DFT results

[r2SCAN+D3(BJ)] Mg2CdZnSe4 (space group Pm), -1% uniaxial strain along [100]: strain energy per atom = 0.552 meV/atom, σ (uniaxial, tension positive) = -0.683 GPa
[DFT (PBE)] In3N2P (space group Cm), +3.6% shear strain between [001] and [010]: strain energy per atom = 2.430 meV/atom, shear stress τ = 1.136 GPa
[SevenNet-l3i5 (machine-learned potential)] Cu2WS2Se2, sheet, -1.6% biaxial strain in its plane: strain energy per atom = 2.923 meV/atom, mean in-plane stress (σxx + σyy)/2 (negative in compression) = -0.695 N/m
[DFT-LDA] AlBN2 (space group P3m1), -3.6% biaxial strain in the (0001) plane, other dimensions held: strain energy per atom = 45.31 meV/atom, ⟨σ∥⟩ (tension positive) = -27.24 GPa
[EAM (force field)] Fe2CoPt (space group Cmcm), +4.5% shear strain between [010] and [100]: strain energy per atom = 9.516 meV/atom, shear stress τ = 5.858 GPa
[PET-OMat-S+D3(BJ) (machine-learned potential)] ZnSiN2 (space group R3m), -1.2% biaxial strain in the (0001) plane: strain energy per atom = 3.868 meV/atom, ⟨σ∥⟩ (tension positive) = -4.910 GPa
[CHGNet 0.3.0 (machine-learned potential)] YScSi2O7 (space group C2), +2% biaxial strain in the (001) plane: strain energy per atom = 5.339 meV/atom, ⟨σ∥⟩ (tension positive) = 3.277 GPa
[DFT-LDA] Hg2SnSe4 (space group I-4), -3% biaxial strain in the (001) plane: strain energy per atom = 9.401 meV/atom, ⟨σ∥⟩ (tension positive) = -1.942 GPa
[MACE-MPA-0 (machine-learned potential)] Fe2HfSi2 (space group Pbcm), -4.5% biaxial strain in the (100) plane, other dimensions held: strain energy per atom = 88.76 meV/atom, ⟨σ∥⟩ (tension positive) = -29.30 GPa
[PET-OMat-S (machine-learned potential)] zinc-blende CdSe, -0.75% biaxial strain in the (111) plane: strain energy per atom = 0.803 meV/atom, ⟨σ∥⟩ (tension positive) = -0.590 GPa
[SevenNet-0 (machine-learned potential)] HfSn3O8 (space group Cmmm), -0.5% biaxial strain in the (001) plane: strain energy per atom = 0.532 meV/atom, ⟨σ∥⟩ (tension positive) = -1.361 GPa
[PET-OMAD-S+D3(BJ) (machine-learned potential)] WSTe (space group R3m), +1.5% shear strain between [0001] and [1-100]: strain energy per atom = 0.751 meV/atom, shear stress τ = 0.835 GPa